Computed values

Crystal & Case & Functional & Remark & Reaction enthalpy at 298 K [kJ/mol] \\
\hline
the gas-phase reaction Rh(MeCp)(chd) → Rh(cyclo[CH2CHCHCHCHCH])(MeCp) + H & chd: 1,3-cyclohexadiene & ωB97M-V//PBE0-D3(BJ) & not checked against measurements & 341.1 \\
the gas-phase reaction BH2OH → BHO + H2 & - & CCSD(T)//PBE0-D3(BJ) & not checked against measurements & 41.2 \\